First-principles data

crystal & symmetry & system & functional & volume [Å³/atom] \\
\hline
PtGeS & #198 & - & r2SCAN & 17.1 \\
In7AlN4P4 & P3m1 & - & PBEsol & 19.4 \\
TiNiZnIn & #216 & - & optB88-vdW & 15.4 \\
Zr$_2$TiS$_3$H$_3$I$_3$ & #8 & - & r2SCAN+D3(BJ)-ATM & 19.1 \\
RbCdIrH$_6$ & #216 & - & revTPSS & 11.5 \\
Hf$_2$CoN & #63 & -0.8% uniaxial deformation along [010] & PBEsol & 13.5 \\
AuYTe$_2$ & #160 & - & HSE06+D3(BJ) & 31.7 \\
Ca3Ga2Sb4 & C2/c & - & LDA & 27.9 \\